compound  symmetry  system  theory  remark  segregation energy at the site closest to the fault plane (negative = bound) [eV]
Os  P63/mmc  Ca on Os's site at the I2 stacking fault on (0001)  PBEsol on r²SCAN geometries  not checked against measurements; the reference site may not be converged  -1.087